Calculated properties

PbZrTa2Se8 [Cm, monoclinic] by PBEsol → mean bond length between the Zr site and its 5 nearest neighbours 2.601 Å